crystal; functional; remark; result
P4_32_12 ZnP2(001) contacted by Fd-3m LaNi2(100); r2SCAN+rVV10 with HSE06 band edges; this method failed a lab check: a barrier's change between two metals on one substrate; "n-type SBH 0.74 eV; p-type SBH 1.39 eV"
a-Ga0.9Y0.1O1.5/4H-SiC; dielectric-dependent PBE0; a learned potential made the glass; theoretical insulator band gap 4.870 eV
Sn(100)/Al-ended 211 MAX-structured Ti2AlN(0001) interface; r2SCAN+rVV10; -; "W_sep 1.55 J/m2; effective work of adhesion min(W_sep, 2γ_metal) 1.19 J/m2; contact angle (CA) 0 deg; interfacial distance 2.57 angstrom"
Ir2Si contact on Si(111), with Sb segregated at the interface; r2SCAN with HSE06 band edges; this method failed its lab check; "n-type SBH 0.63 eV; p-type SBH 0.49 eV"
Fm-3m ScSb(100) grown on Imm2 Cu2SnTe3(010); r2SCAN+rVV10; -; "W_sep 0.44 J/m2; shortest interatomic distance across the interface 2.62 angstrom; work function of ScSb minus that of Cu2SnTe3 -0.24 eV"
1L phosphorene/Hf(0001) interface; r2SCAN+rVV10; the sheet didn't stay whole; "unrelaxed work of separation W_sep 4.885 J/m2; interlayer distance 1.90 angstrom; work function Φ of the contact 4.514 eV; change in E_vac after adding the 2D layer -0.060 eV"
P4_2/mnm MoO2(100) grown on Fm-3m Li2Te(110); r2SCAN+rVV10; -; "shortest interatomic distance across the interface 1.82 angstrom; interface dipole 1.98 eV"
a-Y0.7Ca0.3O1.35/GaN; r2SCAN with hybrid band edges; "a learned potential made the glass; this method failed a lab check: barrier for electrons"; electron injection barrier 1.587 eV
Mo5Si3 contact on Si(111), with Hf segregated at the interface; r2SCAN with HSE06 band edges; this method failed its lab check; "n-type SBH 0.42 eV; p-type SBH 0.70 eV"
film of crystalline AlCr on a-HfO2, with 2 O/nm² at the interface; DFT (r2SCAN); a learned potential made the glass; "vacuum work function of the separated metal slab 4.535 eV; unrelaxed work of separation 2.930 J/m2"
F-43m ZnTe(100) contacted by Fm-3m Rh(100); r2SCAN+rVV10 with HSE06 band edges; this method failed a lab check: a barrier's change between two metals on one substrate; "n-type SBH 1.79 eV; p-type SBH 0.24 eV"
film of largely disordered Pt3Lu on a-HfO2, with 4.5 O/nm² at the interface; r2SCAN with HSE06 band edges; "a learned potential made the glass; doubtful"; p-type SBH 2.89 eV